Simulation summary

## O_i near the a-HfO2/a-InGaZn4O7 interface, within amorphous InGaZn4O7 at 7.1 Å from interface 1, bonding changes from 1 In + 1 O + 1 Zn at charge 0 to 1 Ga + 1 In + 1 Zn at charge -2
r²SCAN results
remark: one site in one model; a metastable level in HSE06; the glass itself may hold the carrier; the defect moves or rebonds away from this site; not converged with the cell's size; the same calculation in HSE06 missed its lab check
(-1/-2) charge transition level above the a-InGaZn4O7 VBM: 0.50 eV

## a-Al2O3/a-InGaZn4O7 interface with a nearby oxygen vacancy, interface 2, depth 0.4 Å into a-Al2O3, CN(Al) = 2, CN(In) = 1
r²SCAN results
remark: one site in one model; one charge is only metastable; a nearby site is lower; a lower state of another sort isn't counted; includes a wider rearrangement of the stack; not converged with the cell's size; an unsure charge correction; a lower structure may be missing; the same calculation in HSE06 missed its lab check
(+2/+1) charge transition level above the a-InGaZn4O7 VBM: 2.62 eV
(+2/0) charge transition level above the a-InGaZn4O7 VBM: 2.00 eV